Calculated properties

Formula	Symmetry	Case	Theory	Remark	Result
Ba2LaFe3O9	P-3m1	-	r2SCAN	-	density of electronic states g(E) within roughly 0.4 eV on either side of the Fermi level 0.188 states/eV per atom; spin polarization ratio near the Fermi energy 9.46 %; max. atomic spin moment m_s 3.627 μ_B
CrGa4	R-3m	-	r2SCAN	-	density of electronic states g(E) within roughly 0.4 eV on either side of the Fermi level 0.210 states/eV per atom
Ru5NiAl6	P4/mmm	-	r2SCAN+rVV10+SOC	-	density of electronic states g(E) within roughly 0.4 eV on either side of the Fermi level 0.606 states/eV per atom
ordered Ta0.5Nb0.5W0.5Mo1.5	P21/m	-	HSE06	-	density of electronic states g(E) within roughly 0.4 eV on either side of the Fermi level 0.420 states/eV per atom
Nb6PtB7	P1	close pair	r2SCAN+SOC	-	density of electronic states g(E) within roughly 0.4 eV on either side of the Fermi level 0.314 states/eV per atom
Pd6Sn2P	P31m	-	HSE06	-	density of electronic states g(E) within roughly 0.4 eV on either side of the Fermi level 0.206 states/eV per atom
Nb4Al2CN	P-3m1	Sb substituting for Nb (next to 3 C), 6.25% Sb	r2SCAN	-	density of electronic states g(E) within roughly 0.4 eV on either side of the Fermi level 0.387 states/eV per atom
Y2PdAu3Ga4	C222	Li substituting for Ga (site 2 of 3), 1 in 12	PBEsol	-	density of electronic states g(E) within roughly 0.4 eV on either side of the Fermi level 0.526 states/eV per atom
MnRhIrSi	F-43m	-	optPBE-vdW	-	density of electronic states g(E) within roughly 0.4 eV on either side of the Fermi level 0.609 states/eV per atom; spin polarization ratio near the Fermi energy -18.98 %; max. atomic spin moment m_s 3.588 μ_B
Pt4Pd5Ge4	P-1	neutral missing Pt atom, 26-atom cell	HISS	-	density of electronic states g(E) within roughly 0.4 eV on either side of the Fermi level 0.242 states/eV per atom
Co3AgCu3	I4mm	-	PBEsol	-	density of electronic states g(E) within roughly 0.4 eV on either side of the Fermi level 0.810 states/eV per atom; spin polarization ratio near the Fermi energy -58.46 %; max. atomic spin moment m_s 1.665 μ_B
Mg3Ru2Ga3	P-62m	Ni substituting for Ru, 1 in 6	mBEEF	-	density of electronic states g(E) within roughly 0.4 eV on either side of the Fermi level 0.459 states/eV per atom
Zr2TiMo3N6	P312	neutral antisite Ti on the Mo sublattice (site 1 of 3), 36-atom cell	optB88-vdW	-	density of electronic states g(E) within roughly 0.4 eV on either side of the Fermi level 0.352 states/eV per atom
NaPoSe2	I41/amd	neutral Na vacancy, 32-atom cell	BEEF-vdW	-	density of electronic states g(E) within roughly 0.4 eV on either side of the Fermi level 0.212 states/eV per atom
HfZr3NbN5	Cm	-	PBEsol	-	density of electronic states g(E) within roughly 0.4 eV on either side of the Fermi level 0.329 states/eV per atom
CaMg2La	Fm-3m	neutral missing Ca atom, 32-atom cell	HSE06	-	density of electronic states g(E) within roughly 0.4 eV on either side of the Fermi level 0.708 states/eV per atom
Ir7Ga	Fm-3m	-	OFR2	-	density of electronic states g(E) within roughly 0.4 eV on either side of the Fermi level 0.839 states/eV per atom
Hf2Ni2SiGe3	Pm	-	HSE06	-	density of electronic states g(E) within roughly 0.4 eV on either side of the Fermi level 0.223 states/eV per atom; alloy formation enthalpy from the Cmcm parent compounds HfNiSi2 and HfNiGe2 6.263 meV atom⁻¹
InBi3Te4	I4/mmm	neutral In vacancy, 40-atom cell	r2SCAN	doubtful	density of electronic states g(E) within roughly 0.4 eV on either side of the Fermi level 0.474 states/eV per atom
Y3Pd2Sn3	P31m	Cd replacing Pd, 1 in 6	PBEsol	doubtful: this method may have relaxed the cell to another structure than the given one	density of electronic states g(E) within roughly 0.4 eV on either side of the Fermi level 0.514 states/eV per atom
ZrPd12Bi3	P4/mmm	neutral missing Pd atom (site 1 of 5), 32-atom cell	PBEsol	-	density of electronic states g(E) within roughly 0.4 eV on either side of the Fermi level 0.541 states/eV per atom
Ba2TiMoO6	Fm-3m	-	HSE06	doubtful	density of electronic states g(E) within roughly 0.4 eV on either side of the Fermi level 0.361 states/eV per atom
SrY2Ag2Al7	C2/m	neutral antisite Y on the Ag sublattice, 36-atom cell	PBEsol	-	density of electronic states g(E) within roughly 0.4 eV on either side of the Fermi level 0.429 states/eV per atom
TaCo6Al5	Cmmm	-	HSE06	-	density of electronic states g(E) within roughly 0.4 eV on either side of the Fermi level 0.308 states/eV per atom; spin polarization ratio near the Fermi energy 8.06 %; max. atomic spin moment m_s 0.952 μ_B
Ta9Pd25Si2	C2	far pair	r2SCAN	-	density of electronic states g(E) within roughly 0.4 eV on either side of the Fermi level 0.488 states/eV per atom; defect pairing energy (negative when pairing is favourable) 0.929 eV
Ba2Cu4GeSb3	P-4m2	-	r2SCAN+SOC	-	density of electronic states g(E) within roughly 0.4 eV on either side of the Fermi level 0.337 states/eV per atom
Sr4SbAs	P4/mmm	-	r2SCAN-L	-	density of electronic states g(E) within roughly 0.4 eV on either side of the Fermi level 0.500 states/eV per atom
Ti2W5C3N4	P3m1	P replacing N (site 2 of 4), 25% P	vdW-DF-cx	-	density of electronic states g(E) within roughly 0.4 eV on either side of the Fermi level 0.376 states/eV per atom
YAl6	P4/nbm	Zr replacing Y, 1 in 4	MGGAC	-	density of electronic states g(E) within roughly 0.4 eV on either side of the Fermi level 0.265 states/eV per atom
Zr5TiN6	C2/m	neutral Ti-on-Zr antisite (site 3 of 3), 36-atom cell	HSE12s	-	density of electronic states g(E) within roughly 0.4 eV on either side of the Fermi level 0.337 states/eV per atom
Nb3W2Mo	P4mm	-	r2SCAN	-	density of electronic states g(E) within roughly 0.4 eV on either side of the Fermi level 0.669 states/eV per atom
Co2FeIn	Immm	-	PBEsol	-	density of electronic states g(E) within roughly 0.4 eV on either side of the Fermi level 0.578 states/eV per atom; spin polarization ratio near the Fermi energy -24.37 %; G_H 69.81 GPa; Young's modulus (Voigt–Reuss–Hill average) 186.1 GPa; max. atomic spin moment m_s 2.840 μ_B; Hill-averaged Poisson ratio 0.333